Simulation summary

low-density a-InGaZnO₄ (ρ = 5.53 g/cm³), O atom (bonded to 2 In and 2 Ga; 2.89 Å from the defect) at an O vacancy (charge +2; the missing O was bonded to 3 In and 1 Ga; nearest metals In at 1.7 Å, Ga at 2.5 Å, In at 2.5 Å, In at 2.6 Å and Zn at 3.0 Å) by r²SCAN (remark: such values missed their lab check; a learned potential made the glass; includes a lasting rearrangement of the glass) -> ¹⁷O NMR quadrupolar coupling parameter C_Q 3.35 MHz, quadrupole asymmetry parameter η 0.28
amorphous ternary oxide containing indium and gallium in a mole ratio of 3 to 1, O atom (bonded to 2 In and 1 Ga at 1.78 to 2.18 Å), sample 2, generated by quenching, no defect introduced by HSE06 on r2SCAN geometries (remark: such values missed their lab check; a learned potential made the glass) -> ¹⁷O NMR quadrupolar coupling parameter C_Q 4.90 MHz
amorphous In-Ga-Zn oxide (In:Ga:Zn = 1:1:2), O atom (bonded to 2 Ga; to 3 Ga without the defect; 1.70 Å from the defect) at interstitial H (charge -1; as a hydroxyl; nearest metals Zn at 2.3 Å, Zn at 2.4 Å, In at 2.5 Å, Ga at 2.6 Å and Ga at 2.8 Å) by r²SCAN (remark: such values missed their lab check; a learned potential made the glass; it may ionize in a larger cell; metals trap two of the electrons, and in HSE06 such forms are almost never as stable as charge +1) -> ¹⁷O NMR quadrupolar coupling parameter C_Q -4.51 MHz, quadrupole asymmetry parameter η 0.49
amorphous-phase In₂O₃, O atom (bonded to 3 In; to 4 In without the defect; 2.58 Å from the defect) at an O vacancy holding one H (charge +1; as H on metal; the missing O was bonded to 4 In; nearest metals In at 1.8 Å, In at 2.6 Å, In at 2.6 Å, In at 3.6 Å and In at 3.6 Å) by HSE06 on r2SCAN geometries (remark: such values missed their lab check; a learned potential made the glass; includes a lasting rearrangement of the glass; the sign means little, as η is near 1) -> ¹⁷O NMR quadrupolar coupling parameter C_Q -3.93 MHz